V$_{4}$Pd$_{4}$AgAu$_{3}$ (C2) by WC (remark: doubtful: it includes the strain energy of another functional's geometry) → energy of mixing from VPdAu and VPdAg in the C2/c structure -3.572 meV/atom